Computed values

According to HSE06@PBE, BaMg2Sb2 in P-3m1 (pressurized to 3 GPa) has a computed minimum direct band gap of 2.158 eV.